First-principles data

r²SCAN+rVV10 gives NH2 on am-SiO2 with a surface Si-CH3 concentration of 4.1×10¹⁴ cm⁻² (coverage 0.69 per nm², intact) (remark: not checked against measurements; one small patch, and a learned potential made the glass) an adsorption energy, defined as E(adsorbate/surface) − E(surface) − E(free adsorbate) of -0.36 eV. RPBE//rev-vdW-DF2 predicts that Al(N(CH3)2)I2/Al3Sc(111) (Al/Sc-terminated) (remark: the same calculation in rev-vdW-DF2 missed its lab check) has an energy of adsorption (negative = exothermic) of -0.96 eV and a formation energy relative to Al(s), CH4(g), NH3(g), HI(g) and H2(g) of -0.76 eV. optB88-vdW//rev-vdW-DF2 predicts that SiH3F on the (211) surface of iridium (remark: the same calculation in rev-vdW-DF2 missed its lab check; some starts fell apart, so it may be short-lived) has an energy of adsorption (negative = exothermic) of -0.39 eV and a ΔEf (vs. HF(g), SiH4(g), H2(g)) of -1.56 eV. vdW-DF2 gives tBuNH2 adsorbed on bare RuAl(110) (coverage 1.00 per nm², intact) (remark: the same calculation in r2SCAN+rVV10 missed its lab check) an adsorption energy, defined as E(adsorbate/surface) − E(surface) − E(free adsorbate) of -0.95 eV. rev-vdW-DF2//r²SCAN+rVV10 predicts that atomic H adsorbed on 4H-SiC(0001), with one H on each top Si atom (coverage 1.02 per nm²) (remark: not checked against measurements; at best metastable, as a reacted form is lower in r2SCAN+rVV10; a bond of the surface opens) has an adsorption energy, defined as E(adsorbate/surface) − E(surface) − E(free adsorbate) of -0.26 eV and an adsorption energy relative to ½ H2 of 2.17 eV. rev-vdW-DF2 predicts that Ta(110) with adsorbed HCl and no other surface species or termination layer (coverage 0.81 per nm², intact) (remark: the same calculation in r2SCAN+rVV10 missed its lab check; at best metastable, as a reacted form is lower in r2SCAN+rVV10) has an adsorption energy, defined as E(adsorbate/surface) − E(surface) − E(free adsorbate) of -0.26 eV. rev-vdW-DF2 predicts that AlBr adsorbed on Al-terminated Al3Ti(110) (remark: this method missed its lab check) has an energy of adsorption (negative = exothermic) of -2.11 eV and a ΔEf (vs. Al(s), HBr(g), H2(g)) of -1.73 eV. r²SCAN+rVV10 gives GaEt3 adsorbed on bare Pt(111) (coverage 0.94 per nm², intact) (remark: this method missed its lab check; at best metastable, as a reacted form is lower in r2SCAN+rVV10) an adsorption energy, defined as E(adsorbate/surface) − E(surface) − E(free adsorbate) of -1.52 eV. ωB97M-V//r²SCAN+rVV10 predicts that H2S adsorbed on bare α-MoO3(010) (coverage 0.77 per nm², intact) (remark: not checked against measurements) has an adsorption energy, defined as E(adsorbate/surface) − E(surface) − E(free adsorbate) of -0.22 eV. optB88-vdW//rev-vdW-DF2 gives AlH3(ads) on IrAl(110) with Al/Ir termination (remark: the same calculation in rev-vdW-DF2 missed its lab check; a bond is so stretched that an adsorbate may be little more than its pieces) an energy of adsorption (negative = exothermic) of -3.50 eV and a reaction energy for formation from Al(s) and H2(g) of -2.29 eV. RPBE//rev-vdW-DF2 predicts that SiF3N(CH3)2 surface species on a TaSi2(10-12) slab with silicon termination (remark: the same calculation in rev-vdW-DF2 missed its lab check) has an energy of adsorption (negative = exothermic) of 0.30 eV and an E_f vs. CH4(g), NH3(g), SiH4(g), HF(g) and H2(g) of -1.34 eV. optB88-vdW//rev-vdW-DF2 predicts that Al(CH3)F2(ads) on NiAl(110) with Al/Ni termination (remark: the same calculation in rev-vdW-DF2 missed its lab check) has an energy of adsorption (negative = exothermic) of -1.80 eV and a reaction energy to form it from solid aluminum and gaseous CH4, HF and H2 of -4.15 eV. RPA@PBEsol//r²SCAN+rVV10 gives atomic O adsorbed on TiN(111), with a full layer of NH in the places of the next N (coverage 1.08 per nm²) (remark: not checked against measurements; an idealized termination; a bond of the surface opens) an adsorption energy, defined as E(adsorbate/surface) − E(surface) − E(free adsorbate) of -4.37 eV. r²SCAN+rVV10//rev-vdW-DF2 predicts that H2O adsorbed on (110)-oriented molybdenum after prior adsorption of 2.3 C₅H₅ groups per nm² (1.75 nm² cell) (remark: the same calculation in rev-vdW-DF2 missed its lab check on clean surfaces) has an energy of adsorption (negative = exothermic) of -0.66 eV. rev-vdW-DF2//r²SCAN+rVV10 predicts that MgCp2 adsorbed on hydroxylated monoclinic ZrO2(-111), with 4.5 bridging OH per nm² (coverage 0.75 per nm², intact) (remark: not checked against measurements; partly dissociated, with a bond stretched by over 18%; a bond of the surface opens) has an adsorption energy, defined as E(adsorbate/surface) − E(surface) − E(free adsorbate) of -1.39 eV. RPBE-D3//r²SCAN+rVV10 gives pyridine adsorbed on bare monoclinic HfO2(-111) (coverage 0.76 per nm², intact) an adsorption energy, defined as E(adsorbate/surface) − E(surface) − E(free adsorbate) of -1.29 eV. rev-vdW-DF2 predicts that AlF2I adsorbed on Al-terminated γ-TiAl(110) (remark: this method missed its lab check) has an energy of adsorption (negative = exothermic) of -2.28 eV and a reaction energy to form it from solid aluminum and gaseous HF, HI and H2 of -5.66 eV. optB88-vdW//rev-vdW-DF2 gives atomic Cl adsorbed on Si-terminated, (111)-oriented C54-TiSi2 precovered with 13.2 × 10¹⁴ Si atoms/cm² (1.36 nm² cell) (remark: the same calculation in rev-vdW-DF2 missed its lab check on clean surfaces; the surface itself rearranges; an adsorbed state may be short-lived; the search may have missed a lower arrangement of the layer) an energy of adsorption (negative = exothermic) of -3.48 eV and a change in adsorbate binding energy from the clean surface (positive = weakened, negative = strengthened) of -0.22 eV. rev-vdW-DF2 predicts that SiO adsorption on Ni-terminated δ-Ni2Si(100), axes ordered b < a < c (remark: this method missed its lab check) has an energy of adsorption (negative = exothermic) of -2.47 eV and a ΔEf (vs. H2O(g), SiH4(g), H2(g)) of -1.16 eV. RPBE//rev-vdW-DF2 gives O2 adsorbed on Ru(0001) precovered with 1.3 chd per nm² (1.59 nm² cell, chd: 1,3-cyclohexadiene) (remark: the same calculation in rev-vdW-DF2 missed its lab check on clean surfaces; an adsorbed state may be short-lived; the search may have missed a lower arrangement of the layer) an energy of adsorption (negative = exothermic) of -1.50 eV. r²SCAN+rVV10 gives V(NMe2)4 adsorbed on bare Cu(111) (coverage 1.14 per nm², intact) (remark: this method missed its lab check) an adsorption energy, defined as E(adsorbate/surface) − E(surface) − E(free adsorbate) of -1.12 eV. rev-vdW-DF2 gives C2H4 surface species on a CoSi2(111) slab with silicon termination (remark: this method missed its lab check) an energy of adsorption (negative = exothermic) of -0.76 eV and an E_f (vs. CH4(g), H2(g)) of 1.59 eV. r²SCAN+rVV10 predicts that SiH3(NiPr2) on AlN(0001) terminated by a 3:1 mix of NH2 and NH3 on the top Al atoms (coverage 1.00 per nm², intact) (remark: not checked against measurements; the slab has an unscreened polarization field) has an adsorption energy, defined as E(adsorbate/surface) − E(surface) − E(free adsorbate) of -0.55 eV. r²SCAN+rVV10 gives AsH3 adsorbate on the (010) face of fluorinated β-Ga2O3, 2.9 terminal F/nm² and 8.7 bridging F/nm² (coverage 0.73 per nm², intact) (remark: not checked against measurements; the surface is metastable, as it has a lower form; a bond of the surface opens) an adsorption energy, defined as E(adsorbate/surface) − E(surface) − E(free adsorbate) of -1.22 eV. ωB97M-V//r²SCAN+rVV10 predicts that SiMe3Cl adsorbed on fluorinated α-Al2O3(0001), with 15.3 bridging F per nm² (coverage 0.73 per nm², intact) (remark: not checked against measurements) has an adsorption energy, defined as E(adsorbate/surface) − E(surface) − E(free adsorbate) of -0.36 eV. r²SCAN+rVV10 predicts that SiH2(NMe2)2 adsorbed on Si0.5Ge0.5(100)-(2×1), with one H on each dimer atom (coverage 0.82 per nm², intact) (remark: not checked against measurements; one random arrangement of the alloy) has an adsorption energy, defined as E(adsorbate/surface) − E(surface) − E(free adsorbate) of -0.51 eV. RPBE//rev-vdW-DF2 gives SiI3N(CH3)2 adsorbed on Si-terminated ZrSi2(021) (axes c < a < b) (remark: the same calculation in rev-vdW-DF2 missed its lab check; some starts fell apart, so it may be short-lived) an energy of adsorption (negative = exothermic) of 0.51 eV and an E_f vs. CH4(g), NH3(g), SiH4(g), HI(g) and H2(g) of 0.73 eV. ωB97M-V//r²SCAN+rVV10 predicts that ZrCp(NMe2)3 adsorbed on hydroxylated bixbyite Y2O3(111), with 3.1 bridging OH per nm² (coverage 0.52 per nm², intact) (remark: not checked against measurements) has an adsorption energy, defined as E(adsorbate/surface) − E(surface) − E(free adsorbate) of -2.04 eV. ωB97M-V//r²SCAN+rVV10 predicts that ClF3 adsorbed on an amorphous Si3N4 surface carrying 4.3 NH2 and 4.3 NH groups per nm² (coverage 0.86 per nm², intact) (remark: not checked against measurements; one small patch, and a learned potential made the glass; the surface is metastable, as it has a lower form; at best metastable, as a reacted form is lower in r2SCAN+rVV10) has an adsorption energy, defined as E(adsorbate/surface) − E(surface) − E(free adsorbate) of -0.97 eV. RPBE//rev-vdW-DF2 gives O2 adsorbate on the silicon-terminated (112) face of tetragonal-phase MoSi2 (remark: the same calculation in rev-vdW-DF2 missed its lab check; the surface itself rearranges; some starts fell apart, so it may be short-lived) an energy of adsorption (negative = exothermic) of -1.65 eV and an E_f (vs. H2O(g), H2(g)) of 3.07 eV. rev-vdW-DF2//r²SCAN+rVV10 gives Hf(OEt)4 adsorbed on Si(100)-(2×1), with one OH and one H on each dimer, and every OH on the same side of the row (coverage 0.42 per nm², intact) (remark: not checked against measurements; partly dissociated, with a bond stretched by over 18%; counts from the monomer, though the vapour can be largely dimers; a bond of the surface opens) an adsorption energy, defined as E(adsorbate/surface) − E(surface) − E(free adsorbate) of -1.32 eV. optB88-vdW//rev-vdW-DF2 predicts that AlCl3 adsorbed on Al-terminated θ-CuAl2(001) precovered with 8.2 Cl per nm² (1.46 nm² cell) (remark: the same calculation in rev-vdW-DF2 missed its lab check on clean surfaces; the surface itself rearranges; the layer rearranges into a higher form than its reference, and a lower one may exist; an adsorbed state may be short-lived) has an energy of adsorption (negative = exothermic) of -0.52 eV and a change in adsorbate binding energy from the clean surface (positive = weakened, negative = strengthened) of 1.41 eV.